formula; symmetry; system; functional; remark; surface formation energy [J/m^2]
monoclinic lutetium pyrosilicate; P21/c; (010) surface, 15.9 Å film; r2SCAN+rVV10; -; 1.4
tetragonal Au3Ca2Sr; P4/mmm; (110) surface, 7.7 Å film; HSE06; doubtful: it includes the strain energy of another functional's geometry; 0.6
tetragonal NiSrSiN; P4/nmm; (100) surface, 5.6 Å film; GGA-PBEsol; -; 1.4
hexagonal ordered ZrSb0.5P0.5; P63/mmc; (11-20) surface, 3.8 Å film; HSE06; doubtful: it includes the strain energy of another functional's geometry; 1.2